Computed values

| formula | space group | system | functional | remark | result |
|---|---|---|---|---|---|
| vaterite-type YBO₃ | C2/c | ion: O, by: vacancy, directions: 1 | a learned potential (on structures that it relaxed and DFT didn't) | - | MLIP migration energy for vacancy-mediated O diffusion along the most favorable pathway 2.01 eV |
| Ca₃Sc₂Ti₃O₁₂ | Ia3̄d | - | DFT-HSE06 | - | theoretical band gap Eg 5.8 eV |
| VGaGe | Fdd2 | - | DFT-r2SCAN | - | net spin moment 0.0 μB per atom |
| YBi₂O₆ | I4/mmm | - | r2SCAN+rVV10 | - | enthalpy of formation -1.8 eV per atom |
| Nb₆V₂O₇ | Fm3̄m | - | r2SCAN, with the LDA for the positron | - | positron bulk lifetime τb 110 ps |
| Ag12Cd12ScGa11Te36 | Cm | no spin | r2SCAN+rVV10 | - | atomic volume 32 Å3/atom |
| TiNi₂Hg₃ | Fd3̄m | - | DFT-r2SCAN | - | atomic volume 16 Å3/atom |
| TcSi15N32 | R-3 | - | PBE0 | - | enthalpy of formation -0.5 eV per atom |
| Ge₄SeS₃ | P1̄ | - | r2SCAN+rVV10 | - | atomic volume 22 Å3/atom |
| LuTc₂ (0001) | P6₃/mmc | - | RPBE | - | Ead of N using RPBE -0.90 eV; Ead of O using RPBE -1.64 eV; ΔE_N* − ΔE_O* (RPBE) 0.74 eV |
| Lu3TaV7SiO24 | P1 | - | DFT-HSE06 | the magnetic order is undecided | max. atomic moment 0.78 μB; magnetization 0.14 T; energy gain of the FM state over the most stable alternative spin configuration 0.0 meV per magnetic atom |
| Ac₂SbN | P2₁/m | - | G0W0@r2SCAN (with r2SCAN's spin-orbit coupling added) | - | theoretical G₀W₀+SOC gap difference Eg(direct) − Eg(fundamental) 0.00 eV |
| DyPaO4 | I41/a | - | DFT-r2SCAN | - | bulk modulus B 208 GPa |
| Zr₇AgGa₂ (100) | P4/mmm | - | DFT-PBEsol | - | surface energy γ 1.8 J m⁻² |
| Na2C12(BH4) | P3m1 | - | r2SCAN+rVV10 | - | density ρ 1.97 g/cm³; formation energy ΔEcp relative to the most competing phases 13 meV atom⁻¹; crystal binding energy relative to isolated atoms 5.93 eV per atom; density of states at the Fermi level 0.11 per eV per atom |
| Ba₃Y₄O₉ | R32 | - | DFT-r2SCAN | - | enthalpy of formation -3.5 eV per atom |
| ScHfGe | P4/nmm | - | DFT-r2SCAN | - | net spin moment 0.0 μB per atom |
| CeGeO₄ (001) | I4₁/a | on: anion | DFT-r2SCAN | - | H adsorption energy at an anion site -1.18 eV |
| Gd₂O₃ | Ia3̄ | - | r2SCAN+U, at the ground state's structure | - | estimated energy separation from the Ce³⁺ 5d state to the conduction band minimum 0.36 eV |
| Zr₃InN | Cmcm | - | r2SCAN+rVV10 | - | density ρ 7.28 g/cm³; formation energy ΔEcp relative to the most competing phases -52 meV atom⁻¹; crystal binding energy relative to isolated atoms 6.17 eV per atom; density of states at the Fermi level 0.49 per eV per atom |
| BiGeSe₂I | R3m | - | r2SCAN+D4 | - | E_exfol 12.9 meV Å⁻² |
| B10O9N4 | P-6 | - | DFT-r2SCAN | - | net spin moment 0.0 μB per atom |
| Ba₃GeI₂ | C2/m | - | DFT-r2SCAN | - | net spin moment 0.0 μB per atom |
| Ta₂NbW₂Re₄ | I4/mmm | - | DFT-r2SCAN | - | enthalpy of formation -0.3 eV per atom |